Simulation summary

## ZrNbAu2Ge4 (P4mm)
r²SCAN results
absorption of a small sphere in water (400 to 700 nm): 11 μm²/μm³
absorption of a small sphere in water (700 to 1350 nm): 3.0 μm²/μm³